Calculated properties

theta-Al2O3 (+3% uniaxial strain along [010]) was studied in GGA-PBE, where its maximum first-shell Al–neighbour separation r_max equals 2.062 Å and its average Poisson strain equals -0.669 %.
Within GGA-PBEsol, ordered Ga0.75Al0.25N (Pm) (at 20 GPa) is found to have a maximum first-shell Al–neighbour separation r_max of 1.848 Å and a ΔV/V0 of -8.287 %.
AlB2N3 (Amm2) (at 3 GPa) was studied in rev-vdW-DF2, where its maximum first-shell Al–neighbour separation r_max equals 1.806 Å and its ΔV/V0 equals -6.286 %.
Within GGA-PBEsol, ordered AlP0.5As0.25Sb0.25 (Pmm2) (-3% biaxial strain in the (010) plane) is found to have a maximum first-shell Al–neighbour separation r_max of 2.603 Å and a relative change in the (010) interplanar spacing of 2.228 %.
InAl3AsBi3 (Cm) (-1.2% biaxial strain in the (001) plane) was studied in r²SCAN, where its maximum first-shell Al–neighbour separation r_max equals 2.823 Å and its relative change in the (001) interplanar spacing equals 0.999 %.
CoRh2CuAl8 intermetallic (Cmmm) (-2% biaxial strain in the (100) plane) was studied in GGA-PBE, where its maximum first-shell Al–neighbour separation r_max equals 2.967 Å and its relative change in the (100) interplanar spacing equals 1.085 %.
Within GGA-PBE, ordered Al0.8Ga0.2P0.8Sb0.2 (Cm) (-1.5% biaxial strain in the (001) plane) is found to have a maximum first-shell Al–neighbour separation r_max of 2.641 Å and a relative change in the (001) interplanar spacing of 1.312 %.
La3Al3N2O6 (Cm) (-2.4% uniaxial strain along [001]) was studied in GGA-PBEsol, where its maximum first-shell Al–neighbour separation r_max equals 1.911 Å and its average Poisson strain equals 0.741 %.
Within GGA-PBEsol, InAlSb2 (Cm) (+0.75% biaxial strain in the (010) plane) is found to have a maximum first-shell Al–neighbour separation r_max of 2.710 Å and a relative change in the (010) interplanar spacing of -0.508 %.
Within GGA-PBEsol, Hf2CuAl3 intermetallic (Cm) (-1% biaxial strain in the (001) plane) is found to have a maximum first-shell Al–neighbour separation r_max of 2.975 Å and a relative change in the (001) interplanar spacing of 0.677 %.
Within GGA-PBEsol, gamma-AlH3 is found to have a maximum first-shell Al–neighbour separation r_max of 1.766 Å.
Ga2ScAlO6 (P1) (+1.5% biaxial strain in the (100) plane) was studied in GGA-PBEsol, where its maximum first-shell Al–neighbour separation r_max equals 2.065 Å and its relative change in the (100) interplanar spacing equals -1.584 %.
lanthanum copper aluminum oxide (LaCu2AlO4) (C2/m) (at 2.5 GPa) was studied in GGA-PBEsol, where its maximum first-shell Al–neighbour separation r_max equals 2.037 Å and its ΔV/V0 equals -2.070 %.
Within GGA-PBE, ordered Ga0.25Al0.75 (C2/m) (-1.5% biaxial strain in the (001) plane) is found to have a maximum first-shell Al–neighbour separation r_max of 2.898 Å and a relative change in the (001) interplanar spacing of 2.215 %.
Within GGA-PBE, Cu3Al (Pmmn) (+0.5% biaxial strain in the (010) plane) is found to have a maximum first-shell Al–neighbour separation r_max of 2.629 Å and a relative change in the (010) interplanar spacing of -0.416 %.
yttrium aluminum oxide (YAlO3) (Imma) (-2.25% uniaxial strain along [100]) was studied in r²SCAN, where its maximum first-shell Al–neighbour separation r_max equals 1.919 Å and its average Poisson strain equals 0.481 %.
HfZr2Ni3Al3 (Amm2) (+2.25% biaxial strain in the (001) plane) was studied in GGA-PBEsol, where its maximum first-shell Al–neighbour separation r_max equals 3.040 Å and its relative change in the (001) interplanar spacing equals -2.001 %.
Within r²SCAN, CoNiAl2 intermetallic (P21) (-1% uniaxial strain along [100]) is found to have a maximum first-shell Al–neighbour separation r_max of 2.875 Å and an average Poisson strain of 0.271 %.
Within GGA-PBEsol, Al7N2P3As2 (Cm) (at 1.5 GPa) is found to have a maximum first-shell Al–neighbour separation r_max of 2.400 Å and a ΔV/V0 of -1.493 %.
Within r²SCAN, YScAlInN4 (Cm) (-1.2% uniaxial strain along [001]) is found to have a maximum first-shell Al–neighbour separation r_max of 2.150 Å and an average Poisson strain of 0.262 %.
ordered Sc0.75Al0.25N (P21/m) (-3.6% biaxial strain in the (001) plane) was studied in r²SCAN, where its maximum first-shell Al–neighbour separation r_max equals 2.129 Å and its relative change in the (001) interplanar spacing equals 1.424 %.
gallium aluminum nitride (Ga5AlN6) (Cm) (+1.6% biaxial strain in the (010) plane) was studied in GGA-PBEsol, where its maximum first-shell Al–neighbour separation r_max equals 1.918 Å and its relative change in the (010) interplanar spacing equals -0.819 %.
Ba3Al2Si2 (Immm) (-0.5% biaxial strain in the (001) plane) was studied in r²SCAN, where its maximum first-shell Al–neighbour separation r_max equals 2.609 Å and its relative change in the (001) interplanar spacing equals 0.332 %.
Within GGA-PBEsol, ordered MgIn0.5Al1.5O4 (Cm) (-1.6% biaxial strain in the (100) plane) is found to have a maximum first-shell Al–neighbour separation r_max of 2.022 Å and a relative change in the (100) interplanar spacing of 1.257 %.
Within GGA-PBEsol, BaIn2Al2 intermetallic (Imm2) (+2.4% biaxial strain in the (001) plane) is found to have a maximum first-shell Al–neighbour separation r_max of 2.890 Å and a relative change in the (001) interplanar spacing of -2.047 %.
strontium gallium aluminum germanide (Sr2GaAl2Ge) (Pmm2) (+1.5% biaxial strain in the (100) plane) was studied in GGA-PBEsol, where its maximum first-shell Al–neighbour separation r_max equals 2.532 Å and its relative change in the (100) interplanar spacing equals -0.657 %.
Within GGA-PBE, gallium aluminum arsenide (Ga5AlAs6) (C222) is found to have a maximum first-shell Al–neighbour separation r_max of 2.484 Å.
Within GGA-PBE, ordered Ga0.75Al0.25P0.25As0.75 (Amm2) (-1.6% uniaxial strain along [010]) is found to have a maximum first-shell Al–neighbour separation r_max of 2.456 Å and an average Poisson strain of 0.355 %.
lithium calcium aluminum phosphide (LiCaAlP2) (Pmmm) (-1.5% biaxial strain in the (001) plane) was studied in GGA-PBE, where its maximum first-shell Al–neighbour separation r_max equals 2.449 Å and its relative change in the (001) interplanar spacing equals 3.029 %.
Within GGA-PBEsol, ordered AlP0.25Sb0.5As0.25 (Pmm2) (at 4 GPa) is found to have a maximum first-shell Al–neighbour separation r_max of 2.584 Å and a ΔV/V0 of -5.368 %.
Al3B5As8 (Cm) (+2% biaxial strain in the (010) plane) was studied in r²SCAN, where its maximum first-shell Al–neighbour separation r_max equals 2.533 Å and its relative change in the (010) interplanar spacing equals -1.015 %.
Al2B4N5P (Cm) (at 1 GPa) was studied in r2SCAN+rVV10, where its maximum first-shell Al–neighbour separation r_max equals 1.853 Å and its ΔV/V0 equals -2.649 %.